First-principles data

crystal	symmetry	theory	formation enthalpy [eV per atom]
BaCaSn2O6	P4/mmm	r2SCAN	-2.4